Simulation summary

Ge$_{7}$Si$_{3}$ (space group R3m), neutral silicon vacancy (site 1 of 3), in the germanium-rich limit, using a cell of 30 atoms
functional: r²SCAN
remark: doubtful: it includes the strain energy of another functional's geometry
E$_{f}$: 3.34 eV

double perovskite ReLiSr$_{2}$O$_{6}$ (space group Fm$\bar{3}$m)
functional: GGA-PBE
m$_{e}$*: 0.96 m₀